Formula	Space group	Case	Functional	Remark	Lowest optical phonon at the zone centre (negative if imaginary) [cm⁻¹]
rock-salt PbTe	Fm-3m	+0.8% biaxial strain in the (111) plane	DFT-LDA	-	42.41
tetragonal Bi2 O2 Te1	I4/mmm	-	PET-MAD-S 1.6 (machine-learned potential)	-	32.51
monoclinic Cl1 H1 Na6 S2	C2	-	PET-OMat-S (machine-learned potential)	-	-64.03
tetragonal Hf1 Ru2 Si2 Sr1	P4mm	-	MACE-MPA-0 (machine-learned potential)	-	68.72
trigonal Ga2 In1 P3	P3m1	-	GFN1-xTB (tight binding)	-	50.61
MgSiN2	P3m1	-	DFT (PBEsol)	-	202.2
rhombohedral N2 Sn1 Ti1	R-3m	-	PET-OMAD-S (machine-learned potential)	-	-137.9
tetragonal Cu1 O2 Zn1	P-4m2	-	DFT (PBE)	-	105.3
orthorhombic Ga2 In3 N6 Y1	Amm2	-	PET-OMAD-S (machine-learned potential)	-	-215.2
tetragonal Cs2 I6 In1 Li1	P4/mmm	-	MACE-MPA-0 (machine-learned potential)	-	-29.71
tetragonal La1 Li1 O12 Pb2 Ti4	I4/mmm	-	DFT-LDA	-	-194.0
BiGa3N4	Pm	-	GFN1-xTB (tight binding)	-	62.57
h-MgO	P63/mmc	under 4 GPa pressure	SevenNet-0 (machine-learned potential)	-	275.5
tetragonal ordered Ba0.5Ca0.5TiO3	I-42m	-	rigid-ion Morse (force field)	doubtful	45.55
Pt1 Se2	-	two-dimensional crystal	SevenNet-0 (machine-learned potential)	-	112.8
Br2 Ni1	-	two-dimensional crystal	SevenNet-0 (machine-learned potential)	-	82.47
rhombohedral Rb1 S2 Y1	R-3m	under biaxial strain of +1% in the (11-20) plane	DFT (PBEsol)	-	74.88
TiWAl10	P312	-	MACE-MPA-0 (machine-learned potential)	-	112.0
orthorhombic As1 Ba1 Br1 Pb1	Pmm2	-	DFT (PBE)	-	-25.12
rhombohedral Cl1 Cu1 La1 N1	R3m	-	PET-MAD-S 1.6 (machine-learned potential)	-	91.65
cubic Si1 Ta1 Ti1	F-43m	-	DFT (PBEsol)	-	140.9
LiRhAl2	Fm-3m	+2% biaxial strain in the (001) plane	DFT (PBEsol)	-	202.9
Ca1 H2 O2	-	two-dimensional crystal, in-plane strain: +1.5%, biaxial	MACE-MPA-0 (machine-learned potential)	-	246.2
Ti2Ag	I4/mmm	-	r2SCAN meta-GGA	-	128.0
orthorhombic ordered Ge0.25Si0.75O2	Immm	-	rigid-ion Morse (force field)	-	182.4
MgPb3	Pm-3m	on the lattice of MgIn3	DFT (PBE)	doubtful	-141.7
tetragonal Ge1 Nb3 O8	P4/mmm	-	PBE+U	-	-172.1
famatinite Ga0.75Al0.25As	-	+1.5% biaxial strain in (100), no Poisson relaxation	PET-OMat-S (machine-learned potential)	-	79.91
hexagonal K5 Li1 Se3	P-62m	-	SevenNet-l3i5 (machine-learned potential)	-	27.34
orthorhombic Co1 Pt3 Si8	Pmmm	-	MACE-MPA-0 (machine-learned potential)	-	50.50
orthorhombic ordered W0.5Mo0.5O3	Cmm2	-	MACE-MPA-0 (machine-learned potential)	-	26.39
hexagonal-diamond Ge	P63/mmc	+3.6% biaxial strain in (0001), no Poisson relaxation	rev-vdW-DF2	-	48.31